Calculated properties

Formula, Space group, System, Theory, "Distance from the Bi atom to its nearest neighbour, Ge (charge +1) [Å]", Displacement of the Bi atom from the lattice site (charge +1) [Å], "Distance from the Bi atom to its nearest neighbour, Ge (charge 0) [Å]", Displacement of the Bi atom from the lattice site (charge 0) [Å], "Distance from the Bi atom to its nearest neighbour, Ge (charge -1) [Å]", Displacement of the Bi atom from the lattice site (charge -1) [Å]
Ge4SeS3, P-1, "Bi on Se's site, an ordered alloy", DD-RSH-CAM, 2.78, 0.30, 2.76, 0.03, 2.74, 0.21